Computed values

formula  symmetry  system  theory  remark  result
4H-SiC  -  nearest-neighbor H_i–O_i pair, 4H polytype, charge +1, Cs symmetry, local vibrational mode: the highest of 7, mainly a stretch of C-H  r²SCAN  -  anharmonic fundamental frequency in the independent-mode approximation 2906 cm^-1; ν_anh(0→2) 5679 cm^-1; anharmonic fundamental frequency with H replaced by D 2153 cm^-1; anharmonic H/D frequency ratio 1.350; relative anharmonic correction to the harmonic frequency -4.4 %
InGaZnO4  P2/m  Li on Zn's site next to a vacancy of O, with its cations ordered, on the O site with 3 In + 1 Zn neighbours at a mean 2.12 Å, net spin 1 μB at charge 0 and 0 μB at charge -1  HISS  one charge is never the lowest (negative U)  configuration coordinate displacement ΔQ for the 0/-1 transition 3.82 amu^½ Å; ΔR_max between charge states 0 and -1 0.20 Å
amorphous SiO2 with 4.1 OH per nm²  -  MoOCl4 adsorbed on a full inhibitor layer of acetic acid (bound by AcOH + OH* → C2H3O2* + H2O; 3.4 per nm²), 1.45 nm² cell, gas at 10 Pa  transition-state theory on HSE06-D3(BJ)//r2SCAN+rVV10  not checked against measurements; one patch of a glass that a learned potential made; the slab has a lower form; with estimated vibrations  lg θeq for molecular adsorption at 400 °C, with no reactions considered -5.8
F-atom loss on electron ionization of gaseous CrOF (products: CrO⁺ + F + 2 e⁻)  -  -  B2GP-PLYP-D3(BJ)//ωB97X-D3(BJ)  not checked against measurements; spin-contaminated  thermochemical threshold at 0 K 13.96 eV
non-crystalline In–Ga–Zn oxide with [In]:[Ga]:[Zn] = 2:3:1  -  In atom (bonded to 5 O and 1 H; to 6 O without the defect; 2.03 Å from the defect) at an O vacancy holding one H (charge +1; as H on metal; the missing O was bonded to 1 In and 2 Ga; nearest metals Ga at 1.7 Å, In at 2.0 Å, Ga at 2.8 Å, Ga at 2.9 Å and Ga at 3.3 Å)  LAK on r2SCAN geometries  such values missed their lab check, which had only other elements; a learned potential made the glass  ¹¹⁵In quadrupolar coupling constant C_Q 299 MHz
wurtzite GaN with Sc on 50% of the cation sites, with the dopants filling adjacent basal planes in turn  -  stress-free, Ga24Sc24N48 cell, lowest unconstrained path found for polarization reversal in 48 formula units  HSE06 on r2SCAN+rVV10 geometries  -  theoretical electronic band gap (at the transition state) 3.29 eV
second transition state in the aqueous cleavage of the B-O bond of B(OH)2-OSi(OH)3 (a cluster model of borosilicate glass) by HF with HCl  -  3 further explicit waters, etchant at 1 mol/L, its parts already together, associative path; at this point: H transfer  ωB97M-V/SMD//B3LYP-D4  -  Wiberg bond order between the central B and the leaving O 0.61; IAO atomic charge at the B centre 0.97 e; IAO charge on the leaving O -0.81 e
free-standing (010) slab of polar orthorhombic (Pca21) HfO2 with 6 cation layers  -  top and bottom surfaces each with 1 adsorbed HF per 26 Å² cell, polar direction c  r2SCAN+rVV10  not checked against measurements  mean metal–ligand bond distance ⟨d⟩ in metal layer 1 numbered from the surface and averaged over the two faces 2.083 Å; mean metal–ligand bond distance ⟨d⟩ in metal layer 2 numbered from the surface and averaged over the two faces 2.130 Å; mean metal–ligand bond distance ⟨d⟩ in metal layer 3 numbered from the surface and averaged over the two faces 2.134 Å
Ir(111) with one fcc-bound O atom per four top-layer Ir atoms (2×2 periodicity)  -  O atom (in C5MoO5; bonded to C; O-C 1.13 Å) of reacted Mo(CO)6 (split into C5MoO5 (on Ir and O) and CO (on Ir)), 0.98 nm⁻² coverage  r2SCAN ΔSCF on r2SCAN+rVV10 geometries  its lab check passed, but had no case like this; other products may be lower; a charge-transfer final state, so the main line may lie higher  O 1s binding energy (referenced to the Fermi level, calibrated to one measured line) 532.71 eV
aqueous-phase scission of the silicon–oxygen bond in SiF3-OSi(OH)3 (a molecular model for SiO2) by the H2F3⁻ ion  -  3 additional explicit water molecules, 1 M etchant, associative mechanism  LC-ωPBE-D3(BJ)/SMD//B3LYP-D4  this method missed its lab check; the change with temperature is unreliable  log10 of the Eyring rate constant per bond (s⁻¹) at 80 °C and 1 M etchant 8.4
intermetallic Mg5Tl2  Ibam, #72  after r2SCAN structural relaxation, unit cell with c < a < b  PBEsol + Boltzmann transport with a constant mean free path  the same calculation in r2SCAN missed its lab check  apparent carrier concentration from the magnitude of the mean Hall coefficient at 295 K 8.02 ×10²² cm⁻³; Hall mobility at 295 K divided by the mean free path in nm 0.512 cm²/Vs
reaction Rh(Me-amd)(CO)2* → Rh(CH3NC(CH3)NCH2)(CO)2* + H* on Rh(111)  -  Me-amd: N,N'-dimethylacetamidinate  r2SCAN+rVV10//rev-vdW-DF2  this method puts whole depositions too far uphill; a bond is so stretched that an adsorbate may be little more than its pieces; a ligand is bound by another atom than usual; the slab's lower magnetic state isn't used  energy change of the surface reaction, each species adsorbed on its own -0.37 eV
gas-phase reaction Rh(acac)3 + HF → RhF(acac)2 + Hacac  -  acac: acetylacetonato  PBE0-D3(BJ)  -  magnitude of the imaginary frequency at the transition state 162 cm^-1; breaking F-H bond length in the transition state 0.983 Å; breaking Rh-O bond length in the transition state 2.781 Å; transition-state O-H bond length (bond being formed) 1.398 Å; transition-state Rh-F bond length (bond being formed) 2.516 Å
isolated neutral Br–Mo diatomic system  -  lowest electronic state found, relative to the separated-atom limit  scalar-relativistic PBE0  not checked against measurements  V(r = 0.3 Å) 9209.9 eV; V(r = 0.35 Å) 6138.7 eV; V(r = 0.4 Å) 4285.1 eV; V(r = 0.45 Å) 3121.2 eV; V(r = 0.5 Å) 2243.9 eV; V(r = 0.6 Å) 1200.7 eV
Al_Hf in the TiN(001)–m-HfO2(010)–TiN(001) capacitor stack  -  monoclinic HfO2 region, 8.5 Å away from the last atomic plane of the electrode at interface 1, bonded to 7×O, 9.4×10¹³ cm⁻²  HSE  one site in one model  defect charge state q at the Fermi level of the electrode -1 e; defect-to-electrode electron transfer (Bader charge analysis) -0.48; d(Al–O), shortest bond of the Al atom 1.83 Å; atoms-in-molecules (AIM) net charge on the aluminum atom 2.58 e
bare TiN(100)  -  reaction [C5H7O2]* + Mo(MeCp)(CO)2(NO) → [C5H7O2]Mo(MeCp)(CO)(NO)* + CO (Mo(MeCp)(CO)2(NO) = dicarbonyl(methylcyclopentadienyl)(nitrosyl)molybdenum) at a full inhibitor layer of acetylacetone (enol) (bound by Hacac → C5H7O2* + ½ H2; 3.4 per nm²), 1.78 nm² cell  r2SCAN+rVV10  not checked against measurements; from a constrained structure, not a true saddle  ETS relative to the separated reactants 3.25 eV
(10-10)-oriented β-Si3N4 with HCl adsorbed on its bare surface to an areal density of 2.3 nm⁻²  -  1.32 nm² slab cell  r2SCAN+rVV10  a rebuilt layer, which a real surface needn't reach  vacuum level offset between the modified and unmodified surfaces (modified minus unmodified), referenced to the bulk-like region of the slab -0.42 eV
gas-phase CO⁺ formation via e⁻ + Mo(CO)2(PF3) → Mo(CO)(PF3) + CO⁺ + 2e⁻  -  -  r2SCAN-D4//ωB97X-D3(BJ)  not checked against measurements; a ground state's spin is unsure  thermochemical threshold at 0 K 16.74 eV
Hf0.5Zr0.5O2 + 6.25 at.% Ti (cation basis), orthorhombic Pbca, antipolar  -  coherent with the (111) plane of the polar phase at -2% biaxial strain, in its own most stable orientation, one SQS supercell (Hf15Zr15Ti2O64)  r2SCAN+rVV10  -  effective coordination of O atoms 3.4; mean bond length of oxygen atoms 2.116 Å
gas-phase dissociative ionization e⁻ + (CH2SiH2)3 → C3H11Si3 (SMILES [CH]1[SiH2]C[SiH2]C[SiH2]1) + H⁺ + 2 e⁻  -  parent molecule: 1,3,5-trisilacyclohexane  PBE0-D3(BJ)//ωB97X-D3(BJ)  not checked against measurements  thermochemical threshold at 0 K 17.70 eV
one Mg interstitial in hydrogenated amorphous silicon carbide, a-SiC:H, at 42% H  -  for q = 0, averaged over cells with only the lowest-energy site of each counted  PBEsol on r2SCAN geometries  not checked against measurements; the glass is a bond-switching model  solution energy referenced to bulk Mg 1.01 eV; E_sol (ref. free Mg atom) -0.70 eV
gas-phase reaction HfCpCl3 + Si(OOH)(OSiH3)3 → Hf(OOSi(OSiH3)3)CpCl2 + HCl  -  second reactant: a molecular model of a hydroperoxide; surface modeled: silica  PBE0-D3(BJ)//ωB97X-D3(BJ)  not checked against measurements; the new group bends back onto the metal, which a surface may not allow  molar reaction enthalpy ΔrH at T = 298 K -12.1 kJ/mol
zinc blende GaAs  -  nearest-neighbor v_As–v_Ga pair, charge -1, spin 1/2, about Cs symmetry, nucleus: Ga with 3 As at 2.40 to 2.41 Å, 4.24 Å from the atom with the most spin, mean of 2 alike  r2SCAN on HSE06 geometries  this charge is never the stable one; the isotropic part lacks core polarization; in a test radical the isotropic part was over 25% off the all-electron value  gallium-69 contact hyperfine constant 26.9 MHz; Ga-69 dipolar hyperfine constant A_dip (A∥ = A_iso + 2A_dip) 14.4 MHz
gaseous NI2  -  name: nitrogen diiodide  ωB97M-V without VV10//ωB97X-D3(BJ)  -  total dipole moment 1.19 D